Au2Ga5, (001) film, about 10 Å thick (on the ordered crystal's own axes), with Ag for the outermost Au by HISS -> work function 4.33 eV
Sc4Pd2CuGa (No. 166), neutral Pd-on-Sc antisite defect (8-fold site), 32-atom supercell, referenced to the pure elements by DFT (LDA) (remark: doubtful: it includes the strain energy of another functional's geometry) -> formation energy 0.72 eV